DFT results

[PBEsol] Mo4Ta3Ti in No. 35, -0.5% (010) biaxial strain: DOS within ~0.2 eV of EF = 0.911 states/eV per atom, strain-induced change in total energy = 0.795 meV per atom, half-trace of the in-plane stress tensor (compression negative) = -1.472 GPa
[r2SCAN] PbSnPBi in No. 160: DOS within ~0.2 eV of EF = 0.387 states/eV per atom, average vF = 7.408 10⁵ m/s
[WC] Be2PbGe2 in No. 129 (remark: doubtful): DOS within ~0.2 eV of EF = 0.202 states/eV per atom
[LDA] Mo2BiTlO6 in No. 25, +1.5% (100) biaxial strain: DOS within ~0.2 eV of EF = 0.312 states/eV per atom
[optB88-vdW] HfVSiN in No. 160: DOS within ~0.2 eV of EF = 0.619 states/eV per atom, average vF = 3.279 10⁵ m/s
[optB88-vdW] Sc2AlAs3 in P-6m2: DOS within ~0.2 eV of EF = 0.189 states/eV per atom
[PBE] NbMo2CrN4 in P-3m1: DOS within ~0.2 eV of EF = 0.431 states/eV per atom
[r2SCAN] ordered Si1.5Ge0.5Ta in No. 22: DOS within ~0.2 eV of EF = 0.537 states/eV per atom
[SCAN] MnFe2Pt in P3m1, on the lattice of MnFe2Co (remark: doubtful): DOS within ~0.2 eV of EF = 0.930 states/eV per atom, average vF = 3.595 10⁵ m/s
[PBE] PtCo in No. 221, same cell size and shape as CoTi: DOS within ~0.2 eV of EF = 1.607 states/eV per atom, average vF = 2.462 10⁵ m/s, near-EF spin polarization = -84.53 %, highest spin moment of any atom = 1.920 μ_B [measured: unstrained PtCo (CuAuI type, P4/mmm): ordered moment = 1.6 μB (for Co, ordered)]
[LDA] TaV in No. 164: DOS within ~0.2 eV of EF = 1.581 states/eV per atom, average vF = 2.292 10⁵ m/s
[PW91] Ag3Sb in Pmm2: DOS within ~0.2 eV of EF = 0.295 states/eV per atom, average vF = 8.714 10⁵ m/s
[r2SCAN] ordered Zr0.6Ti0.4N in No. 12, under +4.5% shear between [001] and [010]: DOS within ~0.2 eV of EF = 0.386 states/eV per atom, strain-induced change in total energy = 13.24 meV per atom, shear stress = 8.454 GPa
[LDA] ordered Si0.5Sn0.5 in No. 8: DOS within ~0.2 eV of EF = 0.062 states/eV per atom
[LDA] Sn4CuAu3 in No. 12, -1% (001) biaxial strain: DOS within ~0.2 eV of EF = 0.317 states/eV per atom, strain-induced change in total energy = 1.785 meV per atom, half-trace of the in-plane stress tensor (compression negative) = -1.436 GPa
[revPBE+D3(BJ)] InCuKS3 in No. 44: DOS within ~0.2 eV of EF = 0.374 states/eV per atom
[r2SCAN] WHfN2 in No. 187: DOS within ~0.2 eV of EF = 0.137 states/eV per atom
[LDA] TaWSe2Te2 in P-6m2, at 6 GPa: DOS within ~0.2 eV of EF = 0.503 states/eV per atom
[PBEsol] MnCoPd3Cu3 in P-4m2: DOS within ~0.2 eV of EF = 1.136 states/eV per atom, near-EF spin polarization = -72.79 %, highest spin moment of any atom = 3.794 μ_B
[PBE] ordered Mg0.25Zn0.75Se in No. 221 (remark: doubtful): DOS within ~0.2 eV of EF = 0.213 states/eV per atom
[vdW-DF-cx] ordered Hf0.25Ti0.75Si0.5Ge0.5 in No. 6, at p = 4.5 GPa: DOS within ~0.2 eV of EF = 0.275 states/eV per atom
[AM05] CuCo in No. 194, +0.5% (0001) biaxial strain: DOS within ~0.2 eV of EF = 1.022 states/eV per atom, average vF = 3.090 10⁵ m/s, near-EF spin polarization = -66.18 %, highest spin moment of any atom = 1.528 μ_B
[PW91] titanium monosilicide in No. 65, under +3.38% shear between [010] and [001]: DOS within ~0.2 eV of EF = 0.576 states/eV per atom, average vF = 4.164 10⁵ m/s, strain-induced change in total energy = -0.465 meV per atom, shear stress = -0.141 GPa
[AM05+U] BiFeCaPbO6 in No. 216 (remark: doubtful): DOS within ~0.2 eV of EF = 0.221 states/eV per atom, near-EF spin polarization = 20.45 %